Computed values

Compound; Space group; Method; Calculated band gap [eV]
C1 Si6 Sn1; Cm, no. 8; r2SCAN meta-GGA; 0.00